Ta$_{2}$Nb$_{4}$Au$_{3}$C$_{3}$ (C2/c) by r2SCAN → ρλ figure of merit along the worst transport axis 14.6 ×10⁻¹⁶ Ω m²